How well do first-principles methods describe KZrS2 (R-3m)?

### Lattice constant a
| source | value | notes |
|---|---|---|
| DFT-r2SCAN | 3.745 Å | calculated |
| expt. | 3.718 Å | Ia (α-NaFeO2 type), X-ray powder diffraction |

### Lattice constant c
| source | value | notes |
|---|---|---|
| DFT-r2SCAN | 22.25 Å | calculated |
| expt. | 22.2 Å | Ia (α-NaFeO2 type), X-ray powder diffraction |